Calculated properties

Task: estimate the r²SCAN result for a (10-11)-oriented surface of BaAuSi (P-6m2).
Answer: surface energy 0.63 J/m²

Q: What does r²SCAN give for a (001)-oriented surface of Cu2HgSiTe3S (Cm)?
A: The surface energy is 0.30 J/m².

Q: What does r²SCAN give for a (310)-oriented surface of zircon lutetium orthovanadate?
A: The surface energy is 0.85 J/m².

Task: estimate the r²SCAN result for a (102)-oriented surface of V12CrSi3 (Pmmm).
Answer: surface energy 2.74 J/m²

Task: estimate the r²SCAN result for a (001)-oriented surface of YHf2N3 (I4/mmm).
Answer: surface energy 1.41 J/m²

Q: What does r2SCAN+rVV10 give for the (110) surface of MgHg2Te3 (Cc)?
A: The surface energy is 0.39 J/m².

Task: estimate the r²SCAN result for a (01-12)-oriented surface of Ag6VF12 (R-3).
Answer: surface energy 0.30 J/m²

Q: What does r²SCAN give for a (170)-oriented surface of Mg3Ir2P2 (Cmcm)?
A: The surface energy is 1.16 J/m².

Task: estimate the r²SCAN result for a (001)-oriented surface of Y4AsS2 (Cmcm).
Answer: surface energy 0.91 J/m²

Task: estimate the r²SCAN result for a (10-10)-oriented surface of Zn2Zr3O8 (P63mc).
Answer: surface energy 1.17 J/m²

Q: What does r²SCAN give for a (2-1-12)-oriented surface of CeGaSbO6 (P312)?
A: The surface energy is 1.19 J/m².

Task: estimate the r2SCAN+rVV10 result for a (0001)-oriented surface of Ba2Ni2Zn (R-3m).
Answer: surface energy 0.30 J/m²

Task: estimate the GGA-PBEsol result for a (011)-oriented surface of MnP-type nickel monosilicide (Pnma) (nonmagnetic calculation).
Answer: surface energy 1.89 J/m²

Q: What does r²SCAN give for the (30-31) surface of Zr3In (P63/mmc)?
A: The surface energy is 1.68 J/m².

Q: What does r2SCAN+rVV10 give for a (11-20)-oriented surface of Cu3TaTe3S (R3m)?
A: The surface energy is 0.71 J/m².

Q: What does r²SCAN give for the (001) surface of orthorhombic LaYO3 (Pnma)?
A: The surface energy is 1.17 J/m².